Computed values

Q: What does HSE06 give for monoclinic Al4P3As (Cm)?
A: The calculated smallest direct gap is 2.458 eV.

Task: estimate the PBEsol result for a two-dimensional structure of GeTe (+1.5% in-plane biaxial strain).
Answer: mean electron effective mass 0.09 electron masses